Calculated properties

With vdW-DF2, we obtain for Nb incorporated on the Sc sublattice (Nb_Sc) in Sn2Cu5Sc [P4/mmm] (1 in every 4 substituted) (remark: doubtful: it includes the strain energy of another functional's geometry) a substitution energy of 1.57 eV.

Calculations on Ga incorporated on the Zn sublattice (Ga_Zn) (9-fold site) in Zn5PtY2 [P21/m] (1 in every 20 substituted) with r2SCAN yield a substitution energy of -0.45 eV.

Calculations on Zn incorporated on the Ga sublattice (Zn_Ga) in GaHg2CuSe4 [I-4] (1 in every 5 substituted) with PBEsol yield a substitution energy of 0.39 eV.

Calculations on Sc incorporated on the Ca sublattice (Sc_Ca) in WCaO4 [I41/a] (1 in every 8 substituted) with LDA (remark: doubtful: it includes the strain energy of another functional's geometry) yield a substitution energy of 0.70 eV.

With PET-MAD-S 1.6 (machine-learned potential), we obtain for Ga incorporated on the Au sublattice (Ga_Au) (7-fold site) in Sn2Au4Sb [P21/m] (1 in every 16 substituted) a substitution energy of 0.20 eV.

With r2SCAN, we obtain for Zn substituting for Ga in Ga2S3 [I41md] (1 in 16) a substitution energy of 1.39 eV.

With PET-OMAD-S (machine-learned potential), we obtain for Cd substituting for Pd in Sc4PdNi2Cu [R-3m] (1 in 4) a substitution energy of 1.48 eV.

With HSE06, we obtain for Nb substituting for Zr (14-fold site) in MgZr6N [P-1] (1 in 18) a substitution energy of 0.59 eV.